Calculated properties

Compound  System  Functional  Remark  ¹¹⁵In quadrupolar coupling constant C_Q [MHz]  EFG asymmetry parameter η
low-density a-InGaZnO4 model with ρ = 5.24 g·cm⁻³  In atom (bonded to 5 O; to 6 O without the defect; 3.59 Å from the defect) at an O vacancy holding one H (charge +1; as H on metal; the missing O was bonded to 2 Ga and 1 Zn; nearest metals Ga at 1.8 Å, Ga at 2.1 Å, Zn at 2.7 Å, In at 3.6 Å and In at 3.9 Å)  DFT-r2SCAN  such values missed their lab check, which had only other elements; a learned potential made the glass  -311  0.41